r2SCAN on r2SCAN+rVV10 geometries gives a surface In atom (bonded to 6 O; 1.0 Å below the adsorbate-free surface's top heavy atom) beside reacted WF6 (split into F5W (on In and O) and F (on In)) on clean (111) facet of bixbyite-structured In₂O₃ (adsorption density 0.56 nm⁻²) (remark: other products may be lower) a ground-state Bader charge of In of 1.96 e and a Bader atomic charge q(In) in the core-hole final state, hole charge counted of 2.41 e.